{"compound": "tetragonal Cu7Ag", "space_group": "P4/mmm, no. 123", "method": "r²SCAN", "resistivity–mean free path product along the worst axis [×10⁻¹⁶ Ω m²]": 7.88}